Calculated properties

Tantalum-site magnesium in N3Ta4 (space group I4/mmm, tetragonal) (B1-derived structure with ordered vacancies, energetically preferred inequivalent site) was studied in DFT (r2SCAN) (remark: not checked against measurements; the ideal crystal is unstable in this method), where its defect formation energy of dissolved Mg, chemical potentials fixed by bulk Mg and bulk Ta equals -0.27 eV. Migration of the iron interstitial in Si2W (space group I4/mmm, tetragonal) was studied in optB86b-vdW on r2SCAN geometries (remark: not checked against measurements; may not be converged with the cell's size; a lower path may be missing), where its formation energy of the highest transition state for Fe migration, referenced to bulk Fe equals 5.93 eV.